First-principles data

| compound | symmetry | system | functional | remark | net magnetic moment μ [μ_B/atom] |
|---|---|---|---|---|---|
| Ru5Cu2Ni | R-3m, #166 | - | r2SCAN | - | 0.25 |
| TaRuPd4 | F-43m, #216 | - | HISS | - | 0.33 |
| V2Ti2O7 | Fd-3m, #227 | - | BLYP | - | 0.36 |
| CoNi5O8 | F-43m, #216 | ε_biax = -2% in the (111) plane | HSE06 | doubtful | 0.07 |
| Pr2Hf2O5S2 | I4/mmm, #139 | - | r2SCAN | - | 0.36 |
| ZrMnRh2 | P4/mmm, #123 | - | PBEsol+SOC | - | 0.00 |
| fergusonite-type EuTaO4 | - | - | PBEsol | - | 1.00 |
| FeSCl | C2/m, #12 | - | LDA | - | 0.36 |
| C12H24MnN6O2S4 | P21/c, #14 | under 4 GPa pressure | r²SCAN+rVV10 | - | 0.10 |
| Fe2CoCuB4 | Imm2, #44 | - | r2SCAN | - | 0.28 |
| Mg7MnO8 | P4/mmm, #123 | uniaxial strain ε = +1% along [110] | mBJ | - | 0.31 |
| Pb2MnWO6 | C2/m, #12 | ↑↑ spin arrangement | BEEF-vdW | - | 0.50 |
| Pu2O2S | P-3m1, #164 | uniaxial strain ε = +2.4% along [0001] | r2SCAN | - | 2.00 |
| FeTaTe3 | P21/m, #11 | FM spin arrangement | HSE06+D3(BJ) | - | 0.49 |
| RuAlO3 | R-3 | - | r2SCAN | - | 0.20 |
| Ni3Mn3Ga2 | Pmmm, #47 | - | r2SCAN | not the ground state | 1.58 |